Calculated properties

According to DFT-r2SCAN, diffusion of the pair of substitutional Ti and a vacancy on Ni sites along the Σ3 (111)[1-10] symmetric tilt grain boundary in CsCl-type NiAl (remark: not checked against measurements; the defect's lowest form includes an antisite, and might come apart) has a segregation energy from the same defect in bulk NiAl (negative if bound) of -1.27 eV.